With DFT (r2SCAN), we obtain for CoSO4 [Cmcm, no. 63] (-2.4% biaxial strain parallel to (100)) a net magnetic moment μ of 0.50 μ_B/atom.

With DFT (r2SCAN), we obtain for AgCoBiO4 [R-3] a net magnetic moment μ of 0.00 μ_B/atom.

With DFT-PBE, we obtain for Ca6NiAu7 [R-3, no. 148] a net magnetic moment μ of 0.00 μ_B/atom.

Calculations on FeRu [Pm-3m] with r2SCAN+rVV10 yield a net magnetic moment μ of 1.97 μ_B/atom.

With DFT-PBEsol, we obtain for LuMn5 [P6/mmm, no. 191] (at the lattice parameters of LuNi5) a net magnetic moment μ of 0.00 μ_B/atom.

Calculations on Co5O8 [F-43m, no. 216] with DFT-PBEsol yield a net magnetic moment μ of 0.38 μ_B/atom.

Calculations on Fe2PtNi [Pmmm, no. 47] with DFT (LDA) yield a net magnetic moment μ of 1.54 μ_B/atom.

Calculations on CdMnSSe [Cm, no. 8] with DFT (r2SCAN) yield a net magnetic moment μ of 0.00 μ_B/atom.

With DFT-PBE, we obtain for WReS2Se2 [P-6m2, no. 187] a net magnetic moment μ of 0.04 μ_B/atom.

With DFT (r2SCAN), we obtain for Sr2CoNi2F10 [C2/m, no. 12] a net magnetic moment μ of 0.00 μ_B/atom.

With DFT-PBE, we obtain for MgVGa2 [P-43m] a net magnetic moment μ of 0.76 μ_B/atom.

With DFT (r2SCAN), we obtain for Mg2BiVO6 [Cmcm] a net magnetic moment μ of 0.00 μ_B/atom.